DFT results

boron substituting for carbon with added hydrogen close to the interface of SiO2 with the (0001) and (000-1) faces of 4H-SiC, in the 4H-SiC, 1.3 Å away from interface 1 with SiO2, Si face (0001); HSE06 (remark: one site in one model; shallow levels aren't counted; its depth differs with its charge); stable charge state q at EF = EV (4H-SiC): 1 e; stable charge state at the CBM of 4H-SiC: 0.00 e